Calculations on Be substituting for In in wolframite-type InVO4 in P2/c (1 in 4) with PBEsol+U+SOC yield a total spin moment per cell of 1 μ_B, a max. atomic spin moment ms of 0.509 μ_B and a maximum absolute local orbital moment of 0.003 μ_B.